DFT results

bilayer ruthenate Ca3Ru2O7, metal: Ca | r2SCAN | cathodic limit vs. Ca: 2.23 V | first-step Ca uptake capacity: 494 mAh/g | oxidative stability limit versus calcium: 2.57 V | specific capacity for calcium removal in the first oxidation step: 74 mAh/g